Computed values

When an O atom (bonded to 1 In and 2 Ga; 3.94 Å from the defect) at interstitial H (charge -1; as H on metal; nearest metals Ga at 1.5 Å, In at 2.3 Å, Ga at 3.4 Å, Ga at 3.7 Å and Zn at 3.8 Å) in amorphous In-Ga-Zn-O (In:Ga:Zn = 3:2:1) is calculated with LAK on r²SCAN geometries (remark: such values missed their lab check; a learned potential made the glass; usually not the lowest form at this charge; includes a lasting rearrangement of the glass), the ¹⁷O quadrupolar coupling constant C_Q is 4.54 MHz. We ran r²SCAN ΔSCF on a metal with a share of the trapped electrons at an O vacancy (charge 0) in a-InGaO (In:Ga = 3:1) (remark: not checked against measurements; a learned potential made the glass; some sites may ionize in a larger cell; some sites aren't minima in HSE06) and found that its avg. ΔBE(Ga 2p) (14 Ga sites, vs. mean Ga BE of the defect-free film) is -0.48 eV, its lowest Ga 2p binding energy shift among 14 Ga sites with respect to the Ga average in the defect-free film is -1.22 eV, its highest Ga 2p core-level shift among 14 Ga sites, relative to the mean Ga 2p binding energy of the defect-free film is -0.11 eV and its Ga 2p XPS BE shift variability between sites where the probed atom is Ga (1 SD, n = 14) is 0.30 eV. When a (001)-oriented ferroelectric Hf0.5Zr0.5O2 film (Pca2_1) sandwiched between short-circuited TaC(001) electrodes (film thickness 8 cation planes, ordered cation arrangement, misfit strain taken up by rock-salt TaC, sharp interfaces, no domain walls, P measured from cubic fluorite) is calculated with RPBE on r²SCAN+rVV10 geometries (remark: the same calculation in r2SCAN+rVV10 missed its lab check; the electrode is strained by up to 5.3%; includes any change in the interface's bonding), the change in electron Schottky barrier height on polarization reversal (P away from minus toward the electrode) is 1.44 eV. When the reaction Cu(hfac)(cod)* → Cu(hfac)* + cod* on Al-terminated θ-CuAl2(001) precovered with 21.9 Cu per nm² (1.83 nm² cell, cod: 1,5-cyclooctadiene, hfac: hexafluoroacetylacetonate) is calculated with harmonic transition-state theory on rev-vdW-DF2 (remark: this method missed its lab check on clean surfaces' barriers; the barrier may be far too high, as the path may not begin at the reactant's lowest pose; counts from the reactant's rearranged layer; the top may be too high, as its layer is in a higher form than the reactant's; the layer is metastable; only an estimate, as no saddle converged; may be too fast, as any rise to the separated fragments isn't counted), the log10 of the reaction probability per gas-surface collision at 300 °C is 0.0. We ran r²SCAN molecular dynamics on one impact of a neutral 25 eV Ar atom on hydroxylated monoclinic HfO2(001), with 7.6 bridging OH per nm², after adding 7.6 HF per nm² (incident along the normal, on a line that passes 1.80 Å from H 0.1 Å above the top and 0.96 Å from F 0.9 Å below the top, slab at 0 K) (remark: not checked against measurements; the total energy wasn't well conserved; one trajectory, not a mean) and found that its E_kin(reflected Ar) is 1.24 eV, its retained energy fraction of reflected Ar is 5.0 %, its kinetic energy of the H2O ejected from the front is 0.57 eV and its rotational and vibrational kinetic energy of the H2O ejected from the front (as it comes clear) is 0.02 eV. When CHOH on Cp-precovered Ru(10-15) (1.8 Cp/nm²) (A = 1.69 nm²) is calculated with rev-vdW-DF2, the Bader charge on the adsorbate (net) is -0.33 e, the ΔΦ (after minus before adsorption) is 0.10 eV and the wavenumber of the stiffest harmonic adsorbate mode is 3281 cm^-1. When the aqueous cleavage of the Ti-O bond of TiF3-OTi(OH)3 (a cluster model of TiO2) by HCl (3 further explicit waters, etchant at 1 mol/L, its parts already together, a path on which the metal first binds the new group) is calculated with LC-ωPBE-D3(BJ)/SMD//B3LYP-D4 (remark: this method missed its lab check; includes the metal's uptake of water; the metal may hold too few waters; forms with a further bridge, which can be much lower, were left out), the G_rel of the reactant complex (RC) at 25 °C, with the infinitely separated reactants set to zero is -45.1 kJ mol⁻¹, the Gibbs free energy of the first transition state (Ti-Cl bond formation) relative to the separated reactants at 25 °C is -20.2 kJ mol⁻¹, the ΔG for forming the first intermediate, with the bond unbroken and a new non-water ligand on the metal, from the separate reactants at 25 °C is -50.7 kJ mol⁻¹, the Gibbs free energy of the second transition state (H transfer) relative to the separated reactants at 25 °C is -3.9 kJ mol⁻¹ and the ΔG(separated reactants → Ti-O cleavage TS3) at 25 °C is 11.5 kJ mol⁻¹. When the aqueous cleavage of the Si-C bond of SiF3-C≡CH (a cluster model of a low-k film, as made or after a plasma) by water (in neat water with 3 additional explicit waters, associative route) is calculated with ωB97M-V/C-PCM//B3LYP-D4 (remark: this method missed its lab check; the change with temperature is unreliable), the log₁₀(k_TST/s⁻¹) per bond (pure H₂O, 80 °C) is -1.4 and the log₁₀(k_TST/s⁻¹) per bond (pure H₂O, 160 °C) is -0.2.